{"formula": "low-density a-InGaZnO4 (4.75 g/cm³) with interstitial H", "case": "simulation cell of 168 atoms, sample ID 1", "xc": "HSE06 + transition-state theory with r2SCAN prefactors", "remark": "a learned potential made the glass; the activation energy is too high, to judge by measurements", "log10 of the defect diffusivity in cm²/s, charge +1, 100 °C": -15.7}